compound; space group; system; method; result
Ga2AlPAs2; Cm; Se substitutional on As (Se_As), substitution level 1/10; r²SCAN; "a 6.865 Å; cell parameter along the b axis 11.91 Å; unit-cell parameter c 3.958 Å; average bond length at the dopant site (4 nearest neighbors) 2.551 Å; volumetric strain based on volume per atom 0.473 %"
Zr3PtCu2Al3(10-10); P-62m; film thickness 5.7 Å; HSE12s; electronic density of states near the Fermi level (within about 0.2 eV) 0.738 states/eV per atom
In3Ga3N3PAs2; P1; -; GGA-PBEsol; "electronic density of states near the Fermi level (within about 0.4 eV) 0.187 states/eV per atom; energy of mixing ΔE_mix (reference states: In6N3PAs2 and Ga6N3PAs2, both in space group P31m) 51.52 meV per atom"
Rh4Ni3Ge(100); I4/mmm; film thickness 3.8 Å; HSE; calculated bandgap energy 0.00 eV